## NiPd6Cu7 (R-3)
DFT (r2SCAN) results
formation energy per atom: -0.08 eV per atom

## Li3FeN2 (Ibam)
DFT (r2SCAN) results
energy change from FM to the most stable non-FM ordering: -747 meV per magnetic atom

## MgInAlO4 (Pnma)
DFT (r2SCAN) results
atomic volume: 11.6 Å³ per atom

## NaCdBi (Pnma), (100) surface
r²SCAN+rVV10 results
electron work function: 2.88 eV

## Pd9Pb (Cmmm)
DFT (r2SCAN) results
atomic volume: 15.7 Å³ per atom

## FeIr2Zn (Fm-3m)
DFT (r2SCAN) results
modulus of rigidity: 112 GPa
Young's modulus: 293 GPa

## hexagonal Fe2P
DFT (r2SCAN) results
modulus of rigidity: 117 GPa
Young's modulus: 299 GPa

## Cr3As (Pm-3n)
DFT (r2SCAN) results
calculated electronic band gap: 0.00 eV